Computed values

Q: What does DFT-HSE06 give for As-on-Ga substitution close to the interface of a pseudomorphic In₀.₅Ga₀.₅As layer on InP(001) (8.1 Å deep in In₀.₅Ga₀.₅As, measured from interface 1, 4-fold coordinated by As) (remark: one site in one model)?
A: The integrated spin density in charge state +1 is 1 μ_B, the minimum bond length at the As atom (As–As bond), charge state +1 is 2.545 Å, the IAO charge of the As atom, charge state +1 is 0.25 e and the Hirshfeld spin on the main spin-bearing atom, As, q = +1 is 0.16 μ_B.

Task: estimate the DFT-HSE06 result for a regular Si-Si bond with added 2 Cl near the interface of nitrided SiO2 on Si(001) (1.2 Å into the Si from interface 1) (remark: one site in one model; the passivant doesn't stay bonded at the defect).
Answer: integrated spin density in charge state -2 0.00 μ_B